First-principles data

Y4SbAs2 [Cmcm], 121Sb Mössbauer spectrum by r2SCAN+rVV10 → antimony isomer shift referenced to InSb 1.59 mm/s, Sb quadrupole coupling constant -5.14 mm/s, V$_{zz}$ at the Sb nucleus 11.7 ×10²¹ V/m², EFG asymmetry parameter η at the Sb site 0.89